PBEsol predicts that BaSrZrTiO$_{6}$ in Pmm2 (remark: doubtful: the cell and its end members may not have kept one structure) has an excess enthalpy over a mechanical mixture of P4mm Ba$_{2}$ZrTiO$_{6}$ and P4mm Sr$_{2}$ZrTiO$_{6}$ of 3.629 meV per atom.